Computed values

We ran r²SCAN on Ag₇Al₇TcHF₃₂ in P1, No. 1 and found that its shear modulus is 25 GPa and its Young's modulus is 65 GPa.
We ran r²SCAN on Hf₄Rh₃Pt₉ in Pm3̄m, No. 221 and found that its shear modulus is 112 GPa and its Young's modulus is 292 GPa.
We ran r²SCAN on CuGaSi₂P₄ in I4̄2m, No. 121 and found that its shear modulus is 64 GPa and its Young's modulus is 158 GPa.
When RuSn₄Te₂ in P3̄m1, No. 164 is calculated with r²SCAN, the shear modulus is 12 GPa and the Young's modulus is 31 GPa.
When Mg₂₂SnTe₂₄ in Amm2, No. 38 is calculated with r²SCAN, the shear modulus is 13 GPa and the Young's modulus is 35 GPa.
We ran r²SCAN on BaIrZn in P4/nmm and found that its shear modulus is 18 GPa and its Young's modulus is 47 GPa.
When Cs13LiMgGe16 in P21/c is calculated with r²SCAN, the shear modulus is 6 GPa and the Young's modulus is 16 GPa.
When IrPd₂BiSbTe in Pnma, No. 62 is calculated with GGA-PBEsol, the shear modulus is 30 GPa and the Young's modulus is 84 GPa.
We ran r²SCAN on cubic Laves phase CuBe₂ and found that its shear modulus is 141 GPa and its Young's modulus is 320 GPa.
We ran r²SCAN on rhombohedral samarium aluminate and found that its shear modulus is 130 GPa and its Young's modulus is 323 GPa. Measurements on SmAlO3 (perovskite, Pnma) find a shear modulus of 123 GPa (isotropic aggregate).
We ran r²SCAN on T′-neodymium cuprate in I4/mmm, No. 139 and found that its shear modulus is 68 GPa and its Young's modulus is 178 GPa.
We ran r2SCAN+rVV10 on GeBr2 in Pnma and found that its shear modulus is 7 GPa and its Young's modulus is 17 GPa.
When KNaBiS2 in Pc is calculated with r2SCAN+rVV10, the shear modulus is 8 GPa and the Young's modulus is 21 GPa.
We ran r²SCAN on Ni₂TlP₂ in I4/mmm, No. 139 and found that its shear modulus is 22 GPa and its Young's modulus is 57 GPa.
When SrCa₂GeS₄ in P2₁/c, No. 14 is calculated with r²SCAN, the shear modulus is 18 GPa and the Young's modulus is 47 GPa.
When calcium sulfite in P3̄, No. 147 is calculated with r²SCAN, the shear modulus is 29 GPa and the Young's modulus is 74 GPa.